Simulation summary

formula	symmetry	case	functional	result
Al1 F5 Mg1	Immm	-	r²SCAN	calculated smallest valence-to-conduction band separation at the same k-point 7.92 eV
Ba16 Ge1 O17	P21/m	-	r2SCAN+rVV10	mass per unit volume 5.91 g/cc; decomposition energy ΔE_d (compound minus competing phases) 58 meV atom⁻¹; cohesive energy 5.32 eV per atom
Cl6 Cu2 Ga2 Hg3 S2	P-1	gap: own, wavelength: 1064, thickness: 500	r2SCAN with independent particles and HSEsol's gap, at 1064 nm	sub-direct-gap refractive index n(1064 nm) 2.20; Δn at 1064 nm (for hν < direct E_g) 0.730
Ge7 Si1	P-43m	-	r2SCANh	ion-clamped dielectric constant 14.40; wavenumber of the lowest optical phonon at the Γ point 86 cm-1; highest phonon frequency at Γ with the non-analytical term correction 394 cm-1
B1 Be1 Co1	Cmcm	-	GGA-PBEsol	mass per unit volume 5.72 g/cc; decomposition energy ΔE_d (compound minus competing phases) 68 meV atom⁻¹; Fermi-level density of states 0.47 per eV per atom
Ca3 Ce3 La7 N13	R3	temperature: 600, bands: hse06, carriers: electrons, doping: 19	perturbation theory (r2SCAN)	high-frequency dielectric constant used as input to AMSET 9.0
B1 Be2 Li1 O4	Pc	temperature: 300	Boltzmann equation in r2SCAN	orientationally averaged κ_lat at 300 K from r2SCAN 69.0 W/(m K); minimum principal component of κ_ph(300 K) from the BTE at the r²SCAN level 58.33 W/(m K); max-to-min anisotropy ratio of the phonon thermal conductivity at 300 K from r²SCAN BTE calculations 1.40; ⟨Γ/ω⟩ (phonon BTE, r2SCAN, 300 K) 0.34 %; off-diagonal fraction κ_OD/κ_L at 300 K (BTE, r2SCAN) 0.53 %
Be1 Pd3 Zn2	P4/mmm	spin-orbit: if heavy	r²SCAN	r2SCAN resistivity of a square wire of width 8 nm at 300 K, including any spin-orbit correction 15.2 μΩ·cm